Simulation summary

ordered Sn0.5Ge0.5 (No. 186)
functional: SevenNet-0 (machine-learned potential)
enthalpy of formation: 0.04 eV per atom